First-principles data

crystal	space group	system	theory	remark	result
bixbyite indium oxide	-	zinc on the indium site next to zinc on the indium site (Zn_In–Zn_In)	HSE06	the host may rearrange around Zn_In–Zn_In(+1)	(+/0) thermodynamic transition level above the valence band edge 0.61 eV; (+/0) thermodynamic transition level below the conduction band edge 2.00 eV
AlB2-type ScB2	P6/mmm	B migration by the vacancy mechanism, path: the easiest	r2SCAN on a learned potential's paths	-	migration barrier 2.21 eV
sodium triniobate (NaNb3O8)	#72	(1 0 1)-oriented surface, terminated by half a plane of O, with O beneath, from the bulk band edges	HSE06	-	valence band maximum below the vacuum level 8.87 eV
MoCoP	Pnma	(001) surface, ending in Mo over P	r2SCAN	-	m_loc of the uppermost Co sites 1.04 μ_B
Ca2 O8 Se3	#2	oxygen interstitial (O_i)	DD-RSH-CAM	-	(0/2-) thermodynamic transition level above the valence band edge 4.21 eV; (0/2-) thermodynamic transition level below the conduction band edge 2.49 eV
Hf3.75Ti1.25Si4	#92	random mixed crystal	r2SCAN	-	mean atomic volume 17.1 Å3/atom
fluorite-type strontium chloride	-	neutral chlorine vacancy (V_Cl), net charge 0, unpaired electrons: 1	CCSD(T) embedded in RPA+	this method missed its lab check	E_f relative to half a free Cl2 molecule 5.10 eV
Ba2 Ge1 Se2 Te2(1 0 -4) slab	#11	terminated by Ba0.5Te0.5 (out of Ba2 Ge1 Se2 Te2), with half a plane of Ba2 Ge1 Se2 Te2, Ba1.5GeTe1.5Se2 (out of Ba2 Ge1 Se2 Te2) and Ba2 Ge1 Se2 Te2 beneath	r2SCAN+rVV10	-	outward relaxation of surface Te atoms relative to the slab center 0.06 Å; outward relaxation of surface Ba atoms relative to the slab center -0.32 Å
Ba1 Cu1 Sc1 Se1 Te2	#63	selenium vacancy (V_Se)	r2SCAN+rVV10 with HSE06 band edges	further charges may be stable	(2+/0) thermodynamic transition level above the valence band edge 0.51 eV; (2+/0) thermodynamic transition level below the conduction band edge 0.51 eV
Be1 Mg1 O2	#33	beryllium interstitial (Be_i)	HSE06	further charges may be stable	(2+/+) thermodynamic transition level above the valence band edge 5.39 eV; (2+/+) thermodynamic transition level below the conduction band edge 1.16 eV; (+/0) thermodynamic transition level above the valence band edge 5.52 eV; (+/0) thermodynamic transition level below the conduction band edge 1.04 eV
Ba3 Cl2 Er2 O5(0 0 1) slab	#139	Cl-terminated, with Ba beneath, from the bulk band edges	r2SCAN	4f levels left out	E_vac − E_CBM 1.52 eV
iron monoboride (FeB)	#141	(1 0 1)-oriented surface, Fe-terminated, with B and Fe beneath	r2SCAN	-	surface energy γ 2.97 J/m²
β-calcium tetraborate	-	boron vacancy (V_B), 4b position, fractional coordinates 0.25, 0.82, 0.02	r2SCAN with HSE06 band edges	further charges may be stable	(3+/2+) thermodynamic transition level above the valence band edge 0.30 eV; (3+/2+) thermodynamic transition level below the conduction band edge 8.28 eV; (2+/+) thermodynamic transition level above the valence band edge 0.97 eV; (2+/+) thermodynamic transition level below the conduction band edge 7.62 eV; (+/-) thermodynamic transition level above the valence band edge 1.78 eV; (+/-) thermodynamic transition level below the conduction band edge 6.81 eV
Nb0.75Sc0.25B2	#191	random mixed crystal	r2SCAN	-	mean atomic volume 9.3 Å3/atom
α-Zr2N2S(10-10) slab	-	terminated by half a plane of S, with ZrN beneath, from the bulk band edges	HSE06	-	E_vac − E_CBM 4.65 eV
chalcopyrite magnesium germanium phosphide	-	germanium-on-phosphorus antisite (Ge_P)	HSE06	-	(+/0) thermodynamic transition level above the valence band edge 0.41 eV; (+/0) thermodynamic transition level below the conduction band edge 1.70 eV; (0/-) thermodynamic transition level above the valence band edge 1.05 eV; (0/-) thermodynamic transition level below the conduction band edge 1.06 eV
half-Heusler LiCdAs(1 0 0) slab	#216	terminated by half a plane of LiCd, with As beneath, from the bulk band edges	HSE06	-	valence band maximum below the vacuum level 3.67 eV
Al1 In1 P2	#122	neutral aluminum vacancy (V_Al), μ_Al at the Al-rich limit	r2SCAN	ends as P on Al's site beside a vacancy of P	formation energy before relaxation 5.50 eV; total moment difference (final − initial) 1 μ_B
1T-zirconium ditelluride(0001) slab	#164	Te-terminated, with Zr beneath	r2SCAN+rVV10	-	cleavage energy 21.9 meV/Å^2; directionally averaged tensile surface stress 0.0 N/m
In1 O3 Sc1	#148	magnesium on the scandium site (Mg_Sc)	r2SCAN with HSE06 band edges	-	number of unpaired electrons (q = +2) 1; number of unpaired electrons (q = +1) 0.00; number of unpaired electrons (q = 0) 1; number of unpaired electrons (q = -1) 0.00
B4 Ir3 Sc1	#176	neutral boron vacancy (V_B), B-rich growth, Wyckoff site 2b at x = 0, y = 0, z = 0	r2SCAN	-	energy of formation 0.91 eV
SiC	-	Ar migration by the interstitial mechanism, 4H, charge 0	RPA+ on HSE06's orbitals	At the highest saddle the closed shell isn't the lowest electronic state; r2SCAN's value in the smaller cell, where this and the later corrections are taken, differs from the larger cell's by 0.28 eV; this method missed its lab check	barrier height for (0 0 1) in-plane migration 1.99 eV
CrBr2	C2/m	(100) surface, ending in Br over Cr, from the bulk band edges	r2SCAN+U+rVV10	-	E_vac − E_CBM 4.39 eV
CaSc2O4	Cmcm	interstitial O	r2SCAN with HSE06 band edges	-	zero-phonon energy for electron capture at a centre of charge +1 3.77 eV; E_rel (e⁻ capture at q = +1) 1.18 eV; peak emission energy Eem for electron capture at charge +1 (if radiative) 2.59 eV; emission FWHM at room temperature for electron capture in charge state +1 0.67 eV
wurtzite zinc oxide	-	tin on the zinc site (Sn_Zn)	PBE0	-	(2+/+) thermodynamic transition level above the valence band edge 2.70 eV
O3 Ru1 Tl1	#148	-	r2SCAN+rVV10	-	hull distance 27 meV per atom; cohesive energy (E_coh) 4.58 eV per atom; calculated density 7.44 g/cc; ΔEf with SOC -1.033 eV per atom
As7 Nb9 Pd1(10-10) slab	#174	terminated by As (out of NbAs), with As beneath	r2SCAN	-	work function 4.56 eV
Pr2 Tl1(1 0 0) slab	#59	Pr2 Tl1-terminated, with Pr2 Tl1 beneath	r2SCAN	-	surface energy γ 0.84 J/m²
2H-aluminum nitride	-	hafnium on the aluminum site next to the aluminum vacancy (Hf_Al–V_Al)	r2SCAN	v_Al can rearrange into a lower defect	binding energy (Hf_Al (q = +1) + V_Al (q = +1) -> (Hf_Al-V_Al) (q = +2), positive = bound) -0.50 eV; binding energy (Hf_Al (q = +1) + V_Al (q = 0) -> (Hf_Al-V_Al) (q = +1), positive = bound) 0.28 eV; binding energy (Hf_Al (q = +1) + V_Al (q = -1) -> (Hf_Al-V_Al) (q = 0), positive = bound) 1.20 eV; binding energy (Hf_Al (q = +1) + V_Al (q = -2) -> (Hf_Al-V_Al) (q = -1), positive = bound) 1.68 eV; binding energy (Hf_Al (q = +1) + V_Al (q = -3) -> (Hf_Al-V_Al) (q = -2), positive = bound) 2.12 eV
3R-tungsten disulfide	#160	vanadium on the tungsten site	HSE06	-	(0/-) thermodynamic transition level above the valence band edge 0.09 eV; (0/-) thermodynamic transition level below the conduction band edge 1.51 eV
chalcopyrite BeSnAs2	I-42d	As on Sn's site	r2SCAN with HSE06 band edges	-	zero-phonon energy for electron capture at a centre of charge +1 0.79 eV; E_rel (e⁻ capture at q = +1) 0.15 eV; average vibrational quantum for electron capture by a centre of charge +1 27 meV; Huang–Rhys factor (lower bound) for electron capture in the +1 charge state 5.7; classical barrier for nonradiative electron capture in the +1 charge state 0.67 eV; peak emission energy Eem for electron capture at charge +1 (if radiative) 0.64 eV
SRO (SrRuO3)	#140	(1 0 1)-oriented surface, terminated by half a plane of SrO, with O beneath	r2SCAN	-	outward relaxation of surface Sr atoms relative to the slab center -0.06 Å; outward relaxation of surface O atoms relative to the slab center -0.18 Å